DFT results

BaIBr [F-43m] | RPA@r2SCAN | mixing energy relative to BaI2 and BaBr2 in the Fm-3m structure: 29.77 meV per atom